First-principles data

1. hexagonal MoSeTe in P63mc: LDA electron band mass 0.49 m_e
2. hexagonal iridium nickel germanide IrNiGe in P63/mmc: LDA N(E) within ~0.2 eV of E_F 0.558 states/eV per atom
3. monoclinic ordered Sn0.5Si0.5O2 in P21/c: PBEsol+U calculated energy gap 2.0 eV
4. L11 PtPd in R-3m: PBEsol average volume per atom 15 Å³/atom